Computed values

[PBE0-D3(BJ)/SMD//B3LYP-D4] the aqueous cleavage of the Si-N bond of Si(NH2)F2-N(SiH3)2 (a cluster model of silicon nitride) by H2F3⁻, 3 further explicit waters, etchant at 1 mol/L, associative path (remark: this method missed its lab check): Gibbs free energy of the reactant complex relative to the separated reactants at 25 °C = 27.8 kJ mol⁻¹, free energy of TS1 (Si–F formation with H transfer) relative to the isolated reactants at 25 °C = 38.4 kJ mol⁻¹, free-energy difference at 25 °C (first intermediate, an adduct, minus separated reactants) = -4.8 kJ mol⁻¹, ΔG(separated reactants → adduct Int2) at 25 °C = -28.3 kJ mol⁻¹, G_rel of TS3 (Si–F formation + H transfer, 25 °C, zero at isolated reactants) = -8.1 kJ mol⁻¹, Int3 adduct free energy vs. free reactants (25 °C) = -58.5 kJ mol⁻¹
[transition-state theory on r2SCAN+rVV10] wurtzite ZnO(0001) with a bridging hydroxyl coverage of 5.6 OH/nm², reaction O-ZnMe* + H2O → O-Zn(OH)* + CH4 (co-reactant's ligand exchange; following O-H* + ZnMe2 → O-ZnMe* + CH4; the grafted Zn is bonded to one O and one OH of the surface), 1.08 nm² supercell (remark: this method missed its lab check on barriers; a lower path may exist; the barrier may be largely the molecule's release from another site; the polar slab has an unscreened field): log10 of the rate in s⁻¹ per unoccupied site for gas-phase reactant at 1 Torr crossing the barrier at 300 °C = 1.0, log10 of the rate in s⁻¹ per unoccupied site for gas-phase reactant at 1 Torr crossing the barrier at 400 °C = 1.1, log10 of the rate constant in s⁻¹ from the adsorbed state at 100 °C = -3.0, log10 of the rate constant in s⁻¹ from the adsorbed state at 200 °C = 0.3, log10 of the rate constant in s⁻¹ from the adsorbed state at 300 °C = 2.5, log10 of the rate constant in s⁻¹ from the adsorbed state at 400 °C = 4.1